Simulation summary

Formula & Space group & System & Functional & Minimum C–Ge interatomic distance in charge state -2 [Å] & off-centre displacement of the C atom at charge -2 [Å] \\
\hline
ordered GeSe$_{0.25}$S$_{0.75}$ & P-1 & C replacing S ($\mathrm{C_{S}}$), an ordered alloy, on the 2i site with 3 Ge neighbours at a mean 2.43 Å & HSE06 & 2.02 & 0.28 \\